DFT results

At the r²SCAN level, amorphous Al0.8Zr0.2O1.6 on GaN (remark: a learned potential made the glass) shows an insulator mass density ρ of 3.479 g cm⁻³ and a high-frequency dielectric constant of the insulator of 3.009.
According to r²SCAN, a-Sc0.6Al0.4O1.5 on Si (remark: a learned potential made the glass; this method failed its lab check) has an insulator mass density ρ of 3.443 g cm⁻³ and a high-frequency dielectric constant of the insulator of 3.622.
According to r²SCAN, a-Al0.9La0.1O1.5 on 1L MoTe2 (remark: a learned potential made the glass; this method failed its lab check) has an insulator mass density ρ of 3.393 g cm⁻³ and a high-frequency dielectric constant of the insulator of 2.827.
At the r²SCAN level, amorphous Ti0.9Zr0.1O2 on 4H-SiC (remark: a learned potential made the glass) shows an insulator mass density ρ of 3.494 g cm⁻³ and a high-frequency dielectric constant of the insulator of 4.691.
According to r²SCAN, a-CaO on 1L WSe2 (remark: a learned potential made the glass; this method failed its lab check) has an insulator mass density ρ of 2.974 g cm⁻³ and a high-frequency dielectric constant of the insulator of 3.377.
According to r²SCAN, amorphous Nb0.6Al0.4O2.1 on GaN (remark: a learned potential made the glass) has an insulator mass density ρ of 3.451 g cm⁻³ and a high-frequency dielectric constant of the insulator of 3.297.
According to r²SCAN, a-Nb2O5 on 1L WSe2 (remark: a learned potential made the glass; this method failed its lab check) has an insulator mass density ρ of 3.874 g cm⁻³ and a high-frequency dielectric constant of the insulator of 4.144.
According to r²SCAN, amorphous Al2O3 on monolayer MoSe2 (remark: a learned potential made the glass; this method failed its lab check) has an insulator mass density ρ of 3.015 g cm⁻³ and a high-frequency dielectric constant of the insulator of 2.713.
At the r²SCAN level, a-TiO2 on Ge7Sn (remark: a learned potential made the glass; this method failed its lab check) shows an insulator mass density ρ of 3.211 g cm⁻³ and a high-frequency dielectric constant of the insulator of 4.547.
At the r²SCAN level, amorphous Ti0.8Pr0.2O1.9 on GaN (remark: a learned potential made the glass) shows an insulator mass density ρ of 4.061 g cm⁻³ and a high-frequency dielectric constant of the insulator of 4.499.
At the r²SCAN level, amorphous Nb0.6Si0.4O2.3 on monolayer MoTe2 (remark: a learned potential made the glass; this method failed its lab check) shows an insulator mass density ρ of 3.179 g cm⁻³ and a high-frequency dielectric constant of the insulator of 3.194.
At the r²SCAN level, amorphous Al0.6Nb0.4O1.9 on GaN (remark: a learned potential made the glass) shows an insulator mass density ρ of 3.545 g cm⁻³ and a high-frequency dielectric constant of the insulator of 3.342.
At the r²SCAN level, a-ScO1.29N0.14 on Si (remark: a learned potential made the glass; this method failed its lab check) shows an insulator mass density ρ of 3.642 g cm⁻³ and a high-frequency dielectric constant of the insulator of 4.440.
At the r²SCAN level, a-Sc0.9Al0.1O1.5 on 4H-SiC (remark: a learned potential made the glass) shows an insulator mass density ρ of 3.614 g cm⁻³ and a high-frequency dielectric constant of the insulator of 4.056.
According to r²SCAN, a-Ti0.9Al0.1O1.95 on Ga2AsSb (remark: a learned potential made the glass; this method failed its lab check) has an insulator mass density ρ of 3.153 g cm⁻³ and a high-frequency dielectric constant of the insulator of 4.280.
At the r²SCAN level, amorphous Ti0.9Zr0.1O2 on GaSb (remark: a learned potential made the glass; this method failed its lab check) shows an insulator mass density ρ of 3.494 g cm⁻³ and a high-frequency dielectric constant of the insulator of 4.691.
At the r²SCAN level, a-Al2O3 on In2AsP (remark: a learned potential made the glass; this method failed its lab check) shows an insulator mass density ρ of 3.015 g cm⁻³ and a high-frequency dielectric constant of the insulator of 2.713.
At the r²SCAN level, a-Ti0.9Ba0.1O1.9 on GaN (remark: a learned potential made the glass) shows an insulator mass density ρ of 3.481 g cm⁻³ and a high-frequency dielectric constant of the insulator of 4.180.
According to r²SCAN, a-Al2O3 on Si (remark: a learned potential made the glass; this method failed its lab check) has an insulator mass density ρ of 3.015 g cm⁻³ and a high-frequency dielectric constant of the insulator of 2.713.
At the r²SCAN level, a-Ti0.8Zn0.2O1.8 on 1L WS2 (remark: a learned potential made the glass; this method failed its lab check) shows an insulator mass density ρ of 3.686 g cm⁻³ and a high-frequency dielectric constant of the insulator of 4.584.
At the r²SCAN level, a-Al0.8Y0.2O1.5 on GaSb (remark: a learned potential made the glass; this method failed its lab check) shows an insulator mass density ρ of 3.554 g cm⁻³ and a high-frequency dielectric constant of the insulator of 2.969.
According to r²SCAN, a-Ti0.8Be0.2O1.8 on 4H-SiC (remark: a learned potential made the glass) has an insulator mass density ρ of 3.215 g cm⁻³ and a high-frequency dielectric constant of the insulator of 4.432.
According to r²SCAN, a-Ti0.9Hf0.1O2 on 1L MoS2 (remark: a learned potential made the glass; this method failed its lab check) has an insulator mass density ρ of 3.774 g cm⁻³ and a high-frequency dielectric constant of the insulator of 4.511.
At the r²SCAN level, a-Al0.8Hf0.2O1.6 on 1L MoSe2 (remark: a learned potential made the glass; this method failed its lab check) shows an insulator mass density ρ of 4.668 g cm⁻³ and a high-frequency dielectric constant of the insulator of 3.088.